## Tm6RhCo (Pmc21, orthorhombic)
PBE results
ΔEf: -0.37 eV per atom

## TiZrGe2O8 (I-4m2)
PBEsol results
ΔEf: -2.47 eV per atom

## GeHfO3 (Amm2, orthorhombic)
r2SCAN results
remark: doubtful: it includes the strain energy of another functional's geometry
ΔEf: -2.62 eV per atom

## CaBe2Ge2 (P4/nmm, tetragonal)
SCAN results
remark: doubtful: it includes the strain energy of another functional's geometry
ΔEf: -0.32 eV per atom

## Ti4ZnGaC2 (P-6m2)
PET-OMat-S (machine-learned potential) results
ΔEf: -0.69 eV per atom

## SrGd2O4 (Pnma, orthorhombic)
PBE+U results
ΔEf: -3.63 eV per atom

## ThNi2 (P6/mmm, hexagonal)
r2SCAN results
ΔEf: -0.37 eV per atom

## Pt8PI (P-4)
PBE results
ΔEf: 0.09 eV per atom

## VPt2Se6, 2D form
PBE results
ΔEf: -0.41 eV per atom

## BiVS4 (P-6m2)
r2SCAN results
remark: doubtful: it includes the strain energy of another functional's geometry
ΔEf: -0.30 eV per atom

## SnC (P63/mmc, hexagonal)
r²SCAN+D3(BJ) results
ΔEf: 1.28 eV per atom

## BiTaTe4 (P-6m2)
PET-OMat-S (machine-learned potential) results
remark: doubtful: it includes the strain energy of another functional's geometry
ΔEf: -0.07 eV per atom

## Sr2TiIrO6 (P4/mcc, tetragonal)
MACE-MPA-0 (machine-learned potential) results
ΔEf: -2.52 eV per atom

## Li3FeNi2O6 (C2/m, monoclinic)
PBE+U results
ΔEf: -1.66 eV per atom

## rock-salt ScS (Fm-3m)
optB88-vdW results
ΔEf: -2.22 eV per atom
expt.: formation enthalpy -413 kJ/mol (NaCl type, 298 K)

## Pb2CdS2Se (P-3m1)
PET-OMat-S (machine-learned potential) results
ΔEf: -0.52 eV per atom

## Ta2TiVC4 (P2/m, monoclinic)
rev-vdW-DF2 results
remark: doubtful: it includes the strain energy of another functional's geometry
ΔEf: -0.71 eV per atom

## TiW3Al2C2 (P-3m1), P-3m1 order with 0% unlike pairs
AM05 results
remark: doubtful: it includes the strain energy of another functional's geometry
ΔEf: -0.21 eV per atom

## Ir2PtNiAl4 (Pm)
PBEsol results
ΔEf: -0.78 eV per atom

## MgCdZnSe3 (P3m1)
PET-OMAD-S (machine-learned potential) results
ΔEf: -0.80 eV per atom

## ordered Mg0.5Zn0.5O (Pmn21, orthorhombic)
SevenNet-0 (machine-learned potential) results
ΔEf: -2.07 eV per atom

## In7AlAs8 (Pmm2)
PBEsol results
ΔEf: -0.22 eV per atom

## LaZnTl (P63/mmc, hexagonal)
PBEsol results
ΔEf: -0.39 eV per atom

## ordered In0.4Ga0.6As (R3m, rhombohedral)
r2SCAN results
ΔEf: -0.40 eV per atom